gas-phase ion-pair formation e⁻ + MoO2(NH2)(iPr-amd) → MoO(NH2)(iPr-amd)⁺ + O⁻ + e⁻, iPr-amd: N,N'-diisopropylacetamidinato; B2GP-PLYP-D3(BJ)//ωB97X-D3(BJ) (remark: not checked against measurements); thermochemical threshold at 0 K: 10.43 eV
gas-phase dissociative electron attachment e⁻ + Pt(MeCp)Me2(NH2) → PtMe2(NH2) + MeCp⁻; r2SCAN-D4//ωB97X-D3(BJ) (remark: not checked against measurements); thermochemical threshold at 0 K: 0.85 eV
the gas-phase ion-pair formation e⁻ + HfCl3(NCO) → HfCl2(NCO)⁺ + Cl⁻ + e⁻; CCSD(T)//ωB97X-D3(BJ) (remark: not checked against measurements); thermochemical threshold at 0 K: 9.30 eV
gas-phase dissociative electron attachment e⁻ + SiF3(StBu) → SiF3 + StBu⁻; CCSD(T)//ωB97X-D3(BJ) (remark: not checked against measurements); thermochemical threshold at 0 K: 2.02 eV
gas-phase dissociative electron attachment e⁻ + YEt2(OH) → YEt2⁻ (rearranged) + OH; r2SCAN-D4//ωB97X-D3(BJ) (remark: not checked against measurements); thermochemical threshold at 0 K: 4.79 eV
gas-phase ion-pair formation e⁻ + Sb(SiMe3)Cl2 → Sb(SiMe3)Cl⁺ (rearranged) + Cl⁻ + e⁻; r2SCAN-D4//ωB97X-D3(BJ) (remark: not checked against measurements); thermochemical threshold at 0 K: 7.10 eV
dissociative (e,2e) reaction of gas-phase WClBr4 leading to neutral WBr4 and the Cl⁺ ion; CCSD(T)//ωB97X-D3(BJ) (remark: not checked against measurements; some of this molecule's thresholds have a large triples correction); thermochemical threshold at 0 K: 15.53 eV
the gas-phase dissociative electron attachment e⁻ + NbF4(OtBu) → NbF4 + OtBu⁻; ωB97M-V//ωB97X-D3(BJ) (remark: not checked against measurements); thermochemical threshold at 0 K: 2.25 eV
gas-phase dissociative ionization e⁻ + V(NtBu)H3 → VH3⁺ (rearranged) + NtBu + 2 e⁻; ωB97M-V//ωB97X-D3(BJ) (remark: not checked against measurements; unsure, as CCSD(T) disagrees); thermochemical threshold at 0 K: 10.72 eV
dissociative (e,2e) reaction of gas-phase GeCl4(NH3) leading to neutral GeCl3(NH3) and the Cl⁺ ion; CCSD(T)//ωB97X-D3(BJ) (remark: not checked against measurements); thermochemical threshold at 0 K: 16.35 eV
gas-phase ion-pair formation e⁻ + ScCl3(PMe3) → ScCl3⁻ + PMe3⁺ + e⁻; PBE0-D3(BJ)//ωB97X-D3(BJ) (remark: not checked against measurements); thermochemical threshold at 0 K: 7.38 eV
gas-phase dissociative ionization e⁻ + YCl2(NHtBu) → YCl(NHtBu)⁺ (rearranged) + Cl + 2 e⁻; CCSD(T)//ωB97X-D3(BJ) (remark: not checked against measurements); thermochemical threshold at 0 K: 10.96 eV